crystal & symmetry & case & lab value & theory & remark & result \\
\hline
NbAsSe$_5$ & P2$_1$/m, No. 11 & - & - & r²SCAN+D3(BJ) & - & a-axis lattice constant 9.273 angstrom; b-axis length 3.584 angstrom; lattice constant c 10.54 angstrom; ρ 5.862 g/cm³; avg. NN distance r$_{NN}$ 2.508 angstrom; ∠(a, c) of the conventional cell 114.5 ° \\
Sn4S3Se2Te3 & P3m1 & neutral S-on-Sn antisite (site 2 of 4), 36-atom cell, from the pure elements & - & HSE06+D3(BJ) & doubtful: it includes the strain energy of another functional's geometry & energy of formation 1.45 eV \\
Ti2NbGe2 & P4/mbm & - & - & r²SCAN & - & computed band gap 0.00 eV \\
CoB & Pnma, No. 62 & (110) surface, film 3.9 angstroms in thickness & - & PBEsol+SOC & - & magnetic moment per atom 0.16 Bohr magnetons per atom \\
KTcCl$_3$ & Cc, No. 9 & sulfur-for-chlorine substitution (SCl) (site 1 of 6), 1 out of 24 & - & r²SCAN & - & a-axis lattice constant 8.439 angstrom; b-axis length 14.04 angstrom; lattice constant c 8.707 angstrom; mean dopant-site bond length (CN = 2) 2.312 angstrom; relative variation of the volume per atom -0.346 % \\
Zn$_3$SeTe$_2$ & P6$_3$mc, No. 186 & (10$\bar{1}$0) surface, film 10.9 angstroms in thickness & - & r²SCAN & - & valence band maximum below the vacuum level 5.40 eV \\
Ti$_3$FeIr$_2$ & P4/mmm, No. 123 & (110) surface, film 4.1 angstroms in thickness & - & PET-OMat-S (machine-learned potential) & - & γ$_{surf}$ 2.02 J/m^2 \\
D022 NbAl$_3$ & - & - & a = 3.842, c = 8.604 Å (D0_22, polycrystal, about 0.6 at.% Ni dissolved, X-ray diffraction) & r²SCAN & - & a-axis lattice constant 3.834 angstrom; lattice constant c 8.578 angstrom \\
CaYCu$_2$Ge$_2$ & P$\bar{3}$m1, No. 164 & - & - & GGA-PBEsol & - & bulk modulus B 73 GPa \\
LiZn$_2$GaSe$_4$ & I$\bar{4}$2m, No. 121 & tin-for-gallium substitution (SnGa), 1 out of 4 & - & PBE0 & doubtful & net μ$_{spin}$ per cell 0.500 μB; maximum site-projected spin moment 0.092 μB \\
FrTlCl$_3$ & Fm$\bar{3}$m, No. 225 & - & - & GGA-PBEsol & without LO-TO splitting & top zone-centre optical mode 223 cm^-1 \\
BaAgVTe$_3$ & P2$_1$/m, No. 11 & (001) surface, film 9.5 angstroms in thickness & - & r²SCAN & - & average DOS within approximately ±0.2 eV of the Fermi level 0.433 states/eV per atom; near-E$_F$ spin polarization 99.62 %; maximum site-projected spin moment 2.309 μB \\